{"formula": "Zr2Pd2AlSb", "sg": "I-42d", "case": "(110) slab, 8.8 Å slab", "xc": "r²SCAN", "surface energy [J/m2]": 1.79}
{"formula": "Rb2HgGeSe4", "sg": "I-4", "case": "(100) slab, 11.6 Å slab", "xc": "PET-OMat-S (machine-learned potential)", "surface energy [J/m2]": 0.12}
{"formula": "KScSe2", "sg": "R3m", "case": "(11-20) slab, 9.8 Å slab", "xc": "r²SCAN+SOC", "remark": "doubtful: it includes the strain energy of another functional's geometry", "surface energy [J/m2]": 0.55}
{"formula": "PdZrSb2", "sg": "P4/nmm", "case": "(100) slab, 6.3 Å slab", "xc": "HSE", "remark": "doubtful: it includes the strain energy of another functional's geometry", "surface energy [J/m2]": 1.08}